Computed values

4H-CSi in P6₃mc, defect pair of the H interstitial and a Mg-on-Si substitution (Hᵢ–Mg(Si)), quasi-cubic Si site, spin moment 1 μB in charge state 0 and 0 μB in charge state -1 | DFT (r2SCAN) (remark: such values missed their lab check) | FWHM at 0 K of the luminescence from electron capture by a centre of charge 0: 0.34 eV
monoclinic HfO2 in P21/c, Si on Hf's site next to W on Hf's site, net spin 1 μB at charge -1 and 2 μB at charge -2, in a metastable form at charge -2 | HISS (remark: may be a broken-symmetry spin state; the host also self-traps holes; such values missed their lab check) | spectral width of the emission at T = 0 K (h⁺ capture, initial q = -2): 0.64 eV
α-Al₂O₃, W interstitial (Wᵢ), M_tot = 0 μ_B at q = +4, M_tot = 1 μ_B at q = +3 | hybrid DFT (HSE06) (remark: the same atoms are lower as another defect; one charge is never the lowest (negative U); the spin is unsure; it has rearranged away from the named sites; such values missed their lab check) | FWHM at 0 K of the luminescence from electron capture by a centre of charge +4: 0.65 eV | spectral width of the emission at T = 0 K (h⁺ capture, initial q = +3): 0.65 eV